* Ga<sub>3</sub>Pt<sub>2</sub>Sc<sub>3</sub>, slab cut parallel to the (10-10) plane, ca. 12 Å thick, in the ordered crystal's own setting, outermost Pt sites occupied by Ni: HISS density of states within about 0.2 eV of the Fermi level 0.508 states/eV per atom
* iron arsenide, slab cut parallel to the (001) plane, approximately 9 Å thick: HSE06 (remark: not the ground state) density of states within about 0.2 eV of the Fermi level 0.197 states/eV per atom, spin polarisation near the Fermi level 56.58 %, largest spin moment on one atom 2.885 μB
* Zn<sub>2</sub>AgPd in P4/mmm: r²SCAN density of states within about 0.2 eV of the Fermi level 0.326 states/eV per atom, mean Fermi velocity 9.370 10⁵ m/s
* NiPd<sub>4</sub>Fe<sub>4</sub>(001) surface in I4/mmm, film thickness 7.2 Å: HISS (remark: doubtful: the run may have ended in a false, metastable or unconverged electronic or spin state) density of states within about 0.2 eV of the Fermi level 0.269 states/eV per atom, spin polarisation near the Fermi level -17.09 %